Simulation summary

[transition-state theory on rev-vdW-DF2//r²SCAN+rVV10] bare Mo(110), reaction MoCl5 → MoCl4* + Cl* at a full inhibitor layer of butylamine (bound by BuNH2 → C4H10N* + ½ H2; 5.9 per nm²), less one molecule per cell,, 1.54 nm² cell, gas at 10 Pa (remark: not checked against measurements; from a constrained structure, not a true saddle; the adsorbed precursor is ionized, so this holds only at about one per cell; the rate leaves out the wait in a deeper state, so may be far too fast; the top may be a constrained point on the way into the layer; with estimated vibrations): log10 of the rate constant of the reaction from the adsorbed state in s⁻¹ (400 °C) = 6.0
[r²SCAN+rVV10 in VASP] (1,5-cyclooctadiene)dimethylplatinum adsorbed on bare Cu(111), molecularly adsorbed at 1.14 per nm² (remark: this method missed its lab check): adsorption energy (negative if bound) = -1.14 eV
[ωB97M-V/SMD//B3LYP-D4] the second transition state in the aqueous cleavage of the Si-O bond of Si(OSiH3)F2-OSiH3 (a cluster model of SiO2) by H2PO4⁻, 3 further explicit waters, etchant at 1 mol/L, associative path; at this point: Si-O forms: Si-O Wiberg bond order (bond to the leaving group) = 0.62, intrinsic atomic orbital charge on the central Si = 1.93 e, intrinsic atomic orbital charge on the leaving O = -1.01 e, Si-O Wiberg bond order (forming bond) = 0.08
[DFT (r2SCAN)] Si substituting for Cu at the (211) twin boundary in θ-CuAl2, 1.36 solute atoms per nm² (remark: may include another fault beside the boundary): shortest Si-Cu distance = 2.33 Å, shortest Si-Al distance = 2.61 Å, Bader charge of the Si solute = -1.49 e, expansion normal to the boundary, relative to the clean one = 0.00 Å
[ωB97M-V//r²SCAN+rVV10] LaCl3 (10-10), reaction La* + 3 Cl* + 3 H2(g) → La vacancy + LaH3(g) + 3 HCl(g) at a top La atom (originally bonded to 8 Cl), 1.96 nm^2 surface supercell (remark: r2SCAN+rVV10 missed its lab check on which materials etch): overall reaction energy per atom removed = 12.66 eV
[RPBE//r²SCAN+rVV10] amorphous SiO2 with 4.1 OH per nm², etch step (*O)3Si(OH) + HF(g) + NH3(g) → (*O)2SiF(OH) + *OH + NH3(g) (HF breaking the Si-O back bond, with NH3 as the proton's relay), at a site where one Si atom starts bonded to O at 1.60, O at 1.63, O at 1.64, O at 1.64 Å, 1.45 nm² cell (remark: not checked against measurements; one patch of a glass that a learned potential made; one site of one small amorphous model; the surface is metastable, as it has a lower form): co-adsorption energy of both molecules before reaction (negative if bound) = -1.20 eV, reaction energy (from the separated reactants to the separated products) = -0.24 eV, reaction energy (from the separated reactants to the separated products, at the best site found) = -1.27 eV, reaction energy (from the separated reactants to the adsorbed products, before desorption) = -0.60 eV
[one-shot HSE06 on r²SCAN+rVV10 orbitals and geometries] a free-standing (001) film of 6 cation layers cut from tetragonal (P42/nmc) ZrO2, indexed on a 3.6 × 3.6 × 5.2 Å cell, at -3% biaxial strain, bare (remark: this method missed its lab check; the k-mesh can miss a band edge): ionisation energy (from the bulk band edge, mean of both faces) = 8.84 eV
[LDA on r²SCAN+rVV10 geometries] 180° (100) wall between ferroelectric domains of Pca21 orthorhombic HfO2, tetragonal pattern kept, polar layers shifted by half a cell, -3% biaxial strain perpendicular to the polar axis (remark: not checked against measurements): wall energy = 620.8 mJ/m², barrier for the whole wall to move one step (with oxygen staying in its cation tetrahedron) = 40.4 mJ/m²